Simulation summary

r²SCAN+rVV10 run on Si(100) 2×1 with both atoms of every dimer bearing one Cl, etch step (*Ge)SiCl3 + Cl(g) → *Ge• + SiCl4(g) (Cl• breaking the last Si-Ge back bond, from the Si side; once the site has reacted with 2 Cl2; Ge in place of two of the site's Si neighbours), A = 1.18 nm² per surface cell (remark: includes the strain of a crowded layer; without the halogen atom's spin-orbit coupling) finished: change in zero-point energy from the separated reactants to the transition state = 0.00 eV, zero-point correction to the adsorption energy before reaction = 0.01 eV, zero-point contribution to the reaction energy with reactants and products both at infinite separation = 0.03 eV
DFT (r2SCAN) run on a-GaZnO (Ga:Zn = 1:5), Ga atom (bonded to 4 O; 3.91 Å from the defect) at an O vacancy (charge 0; the missing O was bonded to 2 Ga and 1 Zn; nearest metals Ga at 1.4 Å, Ga at 1.6 Å, Zn at 1.7 Å, Zn at 3.3 Å and Zn at 3.4 Å) (remark: such values missed their lab check; a learned potential made the glass) finished: nuclear quadrupole coupling constant C_Q of ⁷¹Ga = -19.9 MHz, asymmetry parameter η of the electric field gradient tensor = 0.57
PBE0-D3(BJ)/SMD//B3LYP-D4 with no outer waters and a literature proton hydration energy run on reaction [MnO2(OH)2](aq) ⇌ [MnO3(OH)]⁻(aq) + H⁺(aq) (remark: the same calculation in ωB97M-V/SMD missed its lab check; the method's mean absolute error on like measurements is 4.1 log units) finished: acid dissociation constant (pKa) at 25 °C = -0.2
transition-state theory on r²SCAN+rVV10 run on a-InGaZnO4 with an OH site density of 6.9 sites/nm², reaction [C6H6N]* + HfCl4 → Cl* + [C6H6N]HfCl3 at a full inhibitor layer of aniline (bound by aniline + OH* → C6H6N* + H2O; 4.3 per nm²), less one molecule per cell,, 1.16 nm² supercell, gas pressure 10 Pa (remark: not checked against measurements; one patch of a glass that a learned potential made; the separated products may be too high; the slab has a lower form; with estimated vibrations) finished: Arrhenius activation energy of the gaseous product's desorption step, 250 °C = 1.11 eV, lg(A/s⁻¹), desorption of the gaseous product, T = 250 °C = 20.5, log10(k_des/s⁻¹) of the gaseous product at 250 °C = 9.8
DFT-LDA run on perovskite-structured CaTiO3, P21/m phase under (001) epitaxial strain to match SrVO3 (remark: not checked against measurements) finished: strain-induced energy change ΔE from the zero-stress state = 1.4 meV per formula unit, avg. in-plane stress (tensile +, compressive −) = 1.2 GPa, applied biaxial strain (positive for tension) = 0.25 %
TASK on r²SCAN geometries run on Si (Fd-3m) doped with 1.56 at.% substitutional Bi (7.7×10²⁰ cm⁻³), periodic dopants in charge state q = 0, undoped lattice parameters from r2SCAN, w/o SOC (remark: not checked against measurements) finished: calculated band gap E_g of the undoped host = 1.024 eV
DFT (r2SCAN) run on a-In–Ga–Zn–O with cation ratio In:Ga:Zn = 4:1:1, O atom (bonded to 3 In and 1 Zn; 2.84 Å from the defect) at an O vacancy (charge +2; the missing O was bonded to 4 In; nearest metals In at 2.3 Å, In at 2.3 Å, In at 2.5 Å, In at 2.6 Å and Ga at 3.7 Å) (remark: not checked against measurements; a learned potential made the glass; without the cell's charged background, about 0.2 eV higher per unit of positive charge; with the core hole its sign may differ) finished: O 1s binding energy shift in the initial-state approximation, relative to the O mean in the pristine film = 0.70 eV, initial-state ΔBE(O 1s) vs. the same atom without the defect = 0.41 eV
rev-vdW-DF2 run on Co(CO) on Co/Si-terminated CoSi(100) with 13.7 preadsorbed Si atoms per nm², lateral cell area: 1.17 nm² finished: net Bader charge of the adsorbate = -0.50 e, change in work function due to adsorption = 0.23 eV, highest unscaled harmonic adsorbate frequency ω_max = 1984 cm⁻¹